{"formula": "Y3Rh2Sn", "case": "film with its surfaces parallel to the (101) planes, ~10 Å thick, indexed on the ordered crystal's axes", "xc": "HSEsol", "D(E) averaged from about 0.2 eV below to about 0.2 eV above EF [states/eV per atom]": 0.419}
{"formula": "Ti4InBiN2(11-20) slab", "sg": "P-6m2", "case": "8.0 Å thin film", "xc": "hybrid DFT (HSE06)", "D(E) averaged from about 0.2 eV below to about 0.2 eV above EF [states/eV per atom]": 0.413}
{"formula": "HfTe", "sg": "P4/nmm", "case": "2D sheet, 3 monolayers", "xc": "r²SCAN+D3(BJ)", "D(E) averaged from about 0.2 eV below to about 0.2 eV above EF [states/eV per atom]": 0.604}
{"formula": "Ag8Sn3", "sg": "C2/m", "case": "(100) surface, 4.5 Å film", "xc": "r²SCAN+SOC", "D(E) averaged from about 0.2 eV below to about 0.2 eV above EF [states/eV per atom]": 0.392}
{"formula": "Co5Si(110) slab", "sg": "P4/mmm", "case": "5.4 Å thin film", "xc": "DFT (r2SCAN)", "D(E) averaged from about 0.2 eV below to about 0.2 eV above EF [states/eV per atom]": 0.756, "degree of spin polarisation around EF [%]": -60.55, "maximum local spin moment [μ_B]": 2.011}
{"formula": "Pd2Au3In8", "sg": "Cmmm", "case": "(010) surface, 13.0 Å film", "xc": "N12", "remark": "doubtful", "D(E) averaged from about 0.2 eV below to about 0.2 eV above EF [states/eV per atom]": 0.407}
{"formula": "TiRh", "case": "film with its surfaces parallel to the (001) planes, ~8 Å thick", "xc": "DFT (PBEsol)", "D(E) averaged from about 0.2 eV below to about 0.2 eV above EF [states/eV per atom]": 0.847}
{"formula": "FeCo5Ga6(001) slab", "sg": "Immm", "case": "12.0 Å thin film", "xc": "hybrid DFT (HSE06)", "D(E) averaged from about 0.2 eV below to about 0.2 eV above EF [states/eV per atom]": 0.265}
{"formula": "CaAuBi(110) slab", "sg": "F-43m", "case": "9.7 Å thin film", "xc": "DFT-LDA", "D(E) averaged from about 0.2 eV below to about 0.2 eV above EF [states/eV per atom]": 0.104}
{"formula": "ZrAu2", "sg": "I4/mmm", "xc": "HISS", "D(E) averaged from about 0.2 eV below to about 0.2 eV above EF [states/eV per atom]": 0.374, "mean Fermi velocity ⟨vF⟩ [10⁵ m/s]": 2.557}
{"formula": "Zn2Al3(10-10) slab", "sg": "P-3m1", "case": "9.7 Å thin film", "xc": "DFT (r2SCAN)", "remark": "doubtful", "D(E) averaged from about 0.2 eV below to about 0.2 eV above EF [states/eV per atom]": 0.343}
{"formula": "Cu2Sn3(0001) slab", "sg": "P63/mmc", "case": "18.8 Å thin film", "xc": "DFT (PBEsol)", "D(E) averaged from about 0.2 eV below to about 0.2 eV above EF [states/eV per atom]": 0.377}
{"formula": "IrCuZnGa", "sg": "I-4m2", "xc": "vdW-DF-C09", "D(E) averaged from about 0.2 eV below to about 0.2 eV above EF [states/eV per atom]": 0.303, "mean Fermi velocity ⟨vF⟩ [10⁵ m/s]": 7.455}
{"formula": "TiAu3Zn3(0001) slab", "sg": "R-3", "case": "12.0 Å thin film", "xc": "DFT (r2SCAN)", "D(E) averaged from about 0.2 eV below to about 0.2 eV above EF [states/eV per atom]": 0.374, "degree of spin polarisation around EF [%]": 23.93, "maximum local spin moment [μ_B]": 1.067}
{"formula": "La3Rh2AgIn3(10-10) slab", "sg": "P-62m", "case": "6.5 Å thin film", "xc": "DFT (r2SCAN)", "remark": "doubtful", "D(E) averaged from about 0.2 eV below to about 0.2 eV above EF [states/eV per atom]": 0.653}
{"formula": "Fe2Ir", "sg": "Cmcm", "xc": "hybrid DFT (HSE06)", "remark": "not the ground state", "D(E) averaged from about 0.2 eV below to about 0.2 eV above EF [states/eV per atom]": 0.440, "degree of spin polarisation around EF [%]": -42.74, "maximum local spin moment [μ_B]": 3.225}